First-principles data

crystal & case & functional & mean bond length of Hf (inside a domain) [Å] & mean bond length of Hf (at the wall) [Å] & mean bond length of Hf (at the moving wall's transition state) [Å] \\
\hline
180° domain wall on (110) in polar orthorhombic (Pca21) HfO$_2$ & with the tetragonal pattern reversed and the polar layers in register & r2SCAN+rVV10 & 2.143 & 2.143 & 2.143 \\